Simulation summary

At the DFT (LDA) level, Ge₂ScY [No. 26] shows a density of states within about 0.4 eV of the Fermi level of 0.522 states/eV per atom. At the hybrid DFT (HSE06) level, a freestanding sheet of Br₂CoO₃Sb₂ [No. 2] (2 layers thick) (remark: not the ground state) shows an ionization energy of 6.80 eV. At the DFT-PBEsol level, the CoMnRuV (110) surface [No. 216] (8.2 Å thick film) (remark: doubtful) shows a surface energy of 2.65 J/m2. According to TASK, a neutral gallium-on-aluminum antisite defect (Ga_{Al}) (site 1 of 2) in Al₃GaSb₄ [No. 25] (32 atoms/cell) has a calculated widest gap near the Fermi level of 1.502 eV and a calculated gap between filled and empty levels of 1.502 eV. At the DFT-PBEsol level, the Ge₂Ti₂V (100) surface [No. 127] (9.8 Å thick film) shows a surface energy of 2.52 J/m2. At the DFT (r2SCAN) level, the GaIn₃Te₄ (112̄0) surface [No. 166] (8.6 Å thick film) shows a density of states within about 0.2 eV of the Fermi level of 0.307 states/eV per atom. According to DFT (r2SCAN), selenium incorporated on the boron sublattice (Se_{B}) in BInNiRh₂ [No. 10] (site fraction 1/6) has a lattice constant a of 3.983 Å, a lattice constant b of 4.162 Å, a lattice constant c of 4.126 Å, a mean distance from the doped site to its 6 nearest neighbours of 2.385 Å and a change in volume per atom of 4.222 %. At the hybrid DFT (HSE06) level, the (101) surface of Mg2Pd [I4/mcm] (10.5 Å film) shows a work function of 3.78 eV. According to DFT (r2SCAN), a neutral indium-site vacancy (V_{In}) in InIrY₂ [No. 123] (32 atoms/cell) has a density of states within about 0.4 eV of the Fermi level of 0.520 states/eV per atom. At the DFT (r2SCAN) level, Sn substituting for Co in B2 CoGa [Pm-3m] (1 in 16) shows a lattice constant a of 2.900 Å, a mean distance from the doped site to its 8 nearest neighbours of 2.702 Å and a change in volume per atom of 6.039 %. At the DFT-PBEsol level, Cu₃P₂Y [No. 164] shows a lowest optical phonon at the zone centre (negative if imaginary) of 110.4 cm⁻¹. At the rVV10 level, antimony incorporated on the tellurium sublattice (Sb_{Te}) (site 2 of 3) in Hf₂NbS₃Te₃ [No. 156] (site fraction 1/12) shows a density of states within about 0.4 eV of the Fermi level of 0.473 states/eV per atom. In the lab, bulk LaRhP (I41md) shows a band gap of 0 eV (a metal, no gap). At the hybrid DFT (HSE06) level, the (110) surface of LaRhP [I41md] (7.2 Å film) shows a calculated band gap of 0.00 eV. According to r²SCAN+rVV10, zinc incorporated on the copper sublattice (Zn_{Cu}) in CuPt₂Ti [No. 123] (site fraction 1/8) has a density of states within about 0.4 eV of the Fermi level of 0.424 states/eV per atom. At the TM level, the NiPd₂Sn₄ (101̄1) surface [No. 166] (10.8 Å thick film) shows a work function of 4.39 eV. At the DFT-PBEsol level, In3Se2S2 [C2/m] shows an energy of formation of -0.53 eV/atom.